We ran harmonic transition-state theory on RPBE//rev-vdW-DF2 on the reaction (Cp)* → CHCHCHCHCH* on Al-terminated θ-CuAl2(001) and found that its 200 °C forward rate constant, log10(k/s⁻¹) is -4.0, its 300 °C forward rate constant, log10(k/s⁻¹) is -1.2, its 400 °C forward rate constant, log10(k/s⁻¹) is 0.8 and its log10(k_−1/s⁻¹), reverse step, T = 300 °C is 2.2.

We ran harmonic transition-state theory on RPBE//rev-vdW-DF2 on the reaction Ru(C2H5)Cp(CO)2* → Ru(C2H5)Cp(CO)* + CO* on Ru(0001) and found that its 200 °C forward rate constant, log10(k/s⁻¹) is 13.0, its 300 °C forward rate constant, log10(k/s⁻¹) is 13.1, its 400 °C forward rate constant, log10(k/s⁻¹) is 13.1, its log10 of the reverse reaction rate per site in s⁻¹ at unit coverages and 300 °C is 5.3 and its log10 of the probability of reaction per surface impingement from the gas at 300 °C is -3.6.

When the elementary step Si2H6_ads → 2 SiH3_ads at the Si-terminated tetragonal MoSi2(112) surface is calculated with harmonic transition-state theory on rev-vdW-DF2 (remark: this method missed its lab check on barriers; DFT didn't follow the whole path), the 200 °C forward rate constant, log10(k/s⁻¹) is 6.0, the 300 °C forward rate constant, log10(k/s⁻¹) is 7.0, the 400 °C forward rate constant, log10(k/s⁻¹) is 7.7, the log10 of the reverse reaction rate per site in s⁻¹ at unit coverages and 300 °C is -4.2 and the log10 of the probability of reaction per surface impingement from the gas at 300 °C is -5.0.

When the reaction Al(N(CH3)2)2(MeCp)* → Al(N(CH3)2)2* + (MeCp)* on Al/Sc-terminated Al3Sc(111) is calculated with harmonic transition-state theory on RPBE//rev-vdW-DF2, the 200 °C forward rate constant, log10(k/s⁻¹) is 11.9, the 300 °C forward rate constant, log10(k/s⁻¹) is 12.3, the 400 °C forward rate constant, log10(k/s⁻¹) is 12.6, the log10 of the reverse reaction rate per site in s⁻¹ at unit coverages and 300 °C is 0.7 and the log10 of the probability of reaction per surface impingement from the gas at 300 °C is -8.3.